First-principles data

Within r2SCAN, Zr2TiSnO8 (space group P2, monoclinic) is found to have a computed band-gap energy of 3.43 eV.
Within HSE06, AgZn2InPo4 (space group I-42m, tetragonal) (remark: without spin-orbit coupling) is found to have a computed band-gap energy of 0.08 eV.
CrBe8Ge3Si4P16 (space group I-4, tetragonal) was studied in r2SCAN, where its computed band-gap energy equals 0.75 eV.
Rb4MgCl6 (space group R-3c, rhombohedral) was studied in HSE06, where its computed band-gap energy equals 6.24 eV.
Within r2SCAN+U, CaV4O10 (space group P-1, triclinic) is found to have a computed band-gap energy of 1.18 eV.
Cu4Mo5O17 (space group P-1, triclinic) was studied in HSE06, where its computed band-gap energy equals 1.67 eV.
K10O3I4 (space group I4/mmm, tetragonal) was studied in HSE06, where its computed band-gap energy equals 2.36 eV.
Within evGW0, K2ZnGeTe4 (space group I-42m, tetragonal) is found to have a computed band-gap energy of 1.59 eV.